Simulation summary

Q: What does r2SCAN give for cubic Be2IrNi (Fm-3m)?
A: The formation energy is -0.59 eV atom⁻¹.

Q: What does r2SCAN give for trigonal Ta2TiS6 (P-31m)?
A: The formation energy is -1.30 eV atom⁻¹.

Q: What does r2SCAN+rVV10 give for orthorhombic RbGeBr3 (Pna2_1)?
A: The formation energy is -1.19 eV atom⁻¹.

Task: estimate the PBEsol result for rhombohedral Bi2Sc3KTe2 (R-3m).
Answer: formation energy -0.98 eV atom⁻¹

Task: estimate the r2SCAN+rVV10 result for 2H-SiC (P6_3mc).
Answer: formation energy -0.32 eV atom⁻¹
In experiments on SiC (phase not stated), the formation enthalpy is -15 kcal/mol (298 K).

Task: estimate the r2SCAN result for tetragonal AlGa2Zr (I4/mmm).
Answer: formation energy -0.50 eV atom⁻¹

Q: What does PBEsol give for cubic Zn2IrSc (Fm-3m)?
A: The formation energy is -0.48 eV atom⁻¹.

Q: What does r2SCAN give for tetragonal CdBaSb2 (I4/mmm)?
A: The formation energy is -0.76 eV atom⁻¹.

Task: estimate the optB86b-vdW result for tetragonal ScYSe4 (P4mm).
Answer: formation energy -1.51 eV atom⁻¹

Q: What does r2SCAN+rVV10 give for tetragonal AgGe2SbTe4 (P4/mmm)?
A: The formation energy is -0.02 eV atom⁻¹.

Task: estimate the PBEsol result for Ba2Sr2Hg (I4/mmm).
Answer: formation energy -0.24 eV atom⁻¹

Q: What does r2SCAN+rVV10 give for matlockite-type SrBrF (P4/nmm)?
A: The formation energy is -3.43 eV atom⁻¹.

Task: estimate the PBE result for cubic Re2TiSc (Fm-3m).
Answer: formation energy -0.06 eV atom⁻¹

Task: estimate the r2SCAN result for tetragonal RhLaGeO (P4/nmm).
Answer: formation energy -2.06 eV atom⁻¹

Q: What does PBEsol give for tetragonal BiSnNa2 (P4/mmm)?
A: The formation energy is -0.24 eV atom⁻¹.

Task: estimate the r2SCAN result for hexagonal YbF2 (P-62m).
Answer: formation energy -4.00 eV atom⁻¹
As measured, YbF2 (Fm-3m) has a formation enthalpy of -1184 kJ/mol (298 K).

Task: estimate the r2SCAN+rVV10 result for rhombohedral SnBa3S4 (R3m).
Answer: formation energy -1.98 eV atom⁻¹

Q: What does r2SCAN+U+rVV10 give for tetragonal CrMnRb2Br6 (I4/m)?
A: The formation energy is -1.47 eV atom⁻¹.

Q: What does optB86b-vdW give for NaSbS2 (R-3m)?
A: The formation energy is -0.72 eV atom⁻¹.

Q: What does r2SCAN give for rhombohedral KN3 (R-3m)?
A: The formation energy is -0.13 eV atom⁻¹.
In experiments on KN3 (I4/mcm), the formation enthalpy is -1.4 kJ/mol, or -0.00363 eV/atom (298 K).

Q: What does r2SCAN+rVV10 give for monoclinic Cs2TeSe4 (C2/m)?
A: The formation energy is -0.78 eV atom⁻¹.

Q: What does r2SCAN give for cubic perovskite MoBaO3?
A: The formation energy is -2.64 eV atom⁻¹.
Measurements on it find a formation enthalpy of -1234 kJ/mol.

Q: What does PBEsol give for monoclinic NiFeP2 (P2_1/m)?
A: The formation energy is -0.64 eV atom⁻¹.

Q: What does r2SCAN+rVV10 give for monoclinic CsSeS (C2/c)?
A: The formation energy is -0.81 eV atom⁻¹.

Task: estimate the r2SCAN+rVV10 result for beta-BiKSe2.
Answer: formation energy -0.93 eV atom⁻¹

Task: estimate the r2SCAN result for rhombohedral HgSrO2 (R-3m).
Answer: formation energy -1.83 eV atom⁻¹

Task: estimate the r2SCAN result for cubic TlRbCs2F6 (Fm-3m).
Answer: formation energy -2.66 eV atom⁻¹

Q: What does r2SCAN give for Ti2PTe2 (R-3m)?
A: The formation energy is -1.03 eV atom⁻¹.

Q: What does r2SCAN give for monoclinic VAlNaO4F (C2/c)?
A: The formation energy is -2.94 eV atom⁻¹.

Task: estimate the r2SCAN result for cubic GaSc3O (Pm-3m).
Answer: formation energy -1.64 eV atom⁻¹

Q: What does r2SCAN give for rhombohedral Zn3Ni3Li4 (R-3m)?
A: The formation energy is -0.11 eV atom⁻¹.

Task: estimate the r2SCAN+rVV10 result for monoclinic Zn2NH2F3 (P2_1/m).
Answer: formation energy -1.62 eV atom⁻¹